{"formula": "NaBC4O8", "sg": "Cmcm", "xc": "r2SCAN meta-GGA", "C–O nearest-neighbor distance [Å]": 1.21, "B–O nearest-neighbor distance [Å]": 1.47, "Na–O nearest-neighbor distance [Å]": 2.47}